- GeSi2O6 (space group C222), under biaxial strain of +3.6% in the (100) plane: r2SCAN (remark: doubtful) reciprocal of the direction-averaged inverse hole effective mass 2.626 m₀
- Pb2Zr2N3F3 (space group Pmmm), at 5 gigapascals: PBE maximum distance from F to its first-shell neighbors 2.293 Å, (V − V0)/V0 -3.890 %
- Ge3Si5C4 (space group P3m1), at 4.5 gigapascals: PBE (remark: doubtful: the k-mesh, or the interpolation on it, may be too coarse) volume 14.2 Å3/atom
- GaIn2AsSb2 (space group Imm2): PET-OMAD-S+D3(BJ) (machine-learned potential) volume 29.2 Å3/atom